First-principles data

SrPd2Ga (space group R-3m); DFT (PBEsol); bulk modulus K: 63 GPa
L21 ZrRu2Sn; DFT (PBEsol); bulk modulus K: 214 GPa
CaYPt4In2 (space group P-6m2); DFT (PBEsol); bulk modulus K: 121 GPa
Ca2PdPtGa4Sn2 (space group Amm2); DFT (PBEsol); bulk modulus K: 72 GPa
IrCd2 (space group Fm-3m); DFT (PBEsol); bulk modulus K: 109 GPa
Mo2Mn3Si (space group R-3m); SevenNet-l3i5 (machine-learned potential); bulk modulus K: 195 GPa
Li2BaGeO4 (space group I-42m); DFT (PBEsol); bulk modulus K: 83 GPa
K2C4N4IBr (space group C2/m); DFT (PBEsol); bulk modulus K: 10 GPa